{"compound": "dissociation of adsorbed AlClF into AlCl* and F* on Al-terminated Al3Ti(110)", "method": "rev-vdW-DF2", "aluminum-fluorine distance in the activated complex (bond being broken) [Å]": 2.62, "ν_imag of the transition state (magnitude, slab frozen) [cm-1]": 98, "Bader charge on the adsorbate in the transition state (net) [e]": -1.12, "ZPE correction to Ea,fwd [eV]": -0.02}